Computed values

free-standing (100) slab of polar orthorhombic (Pca21) Hf₀.₅Zr₀.₅O₂ with 6 cation layers, polar axis c, Hf and Zr in alternate planes, 1×2 cell, bare, doped with 2 In for Hf and 1 O vacancy per 51 Å² cell, dopants in the second cation layer at the face with the lower vacuum level before doping
functional: r2SCAN on r2SCAN+rVV10 geometries
remark: the same calculation in r2SCAN+rVV10 missed its lab check; the doped film is only metastable with the dopants in the middle; includes a rearrangement of a face with the dopants in the middle
E_seg(In) vs. slab center, negative means segregation is favored: -0.058 eV per In